Crystal & Space group & Method & Remark & Relative energy vs. P42/mnm ordering [meV atom⁻¹] \\
\hline
tetragonal Ru$_2$VO$_6$ (ruthenium vanadium oxide) & P$\bar{4}$2$_1$m, tetragonal & SevenNet-l3i5 (machine-learned potential) & doubtful: the cells may differ in a second way, such as a distortion that only some of them made, so their differences needn't come from the stated change & -13.13 \\